Simulation summary

Crystal, Space group, System, Method, Remark, Surface energy per unit area [J m-2]
ZrYGe, P4/nmm, "(100) slab, 12.4 Å thick film", HSE12s, doubtful: it includes the strain energy of another functional's geometry, 1.60
PdMg3, P63/mmc, "(11-20) slab, 4.6 Å thick film", DFT (LDA), doubtful: it includes the strain energy of another functional's geometry, 0.87
Ag4HfSc, P4/mmm, "(110) slab, 9.9 Å thick film", hybrid DFT (HSE06), doubtful: it includes the strain energy of another functional's geometry, 1.32
Al3IrLa, I4mm, "(100) slab, 6.4 Å thick film", r2SCAN+D3(BJ), -, 1.63